First-principles data

TiP-type ZrAs, initial structure: P63/mmc
functional: PBEsol
N(E) within ~0.2 eV of EF: 0.307 states/eV per atom

SrLi2 [P6/mmm]
functional: PBEsol
ρλ perpendicular to the c-axis: 15.12 10⁻¹⁶ Ω m²
product of resistivity and electron mean free path along the c direction: 24.00 10⁻¹⁶ Ω m²

Mg4ZnS4Te [Imm2]
functional: r2SCANh
average volume per atom: 23.9 Å3/atom

Cd4Zn4S7Se [P3m1]
functional: r2SCAN+D4+SOC
E_form: -0.89 eV/atom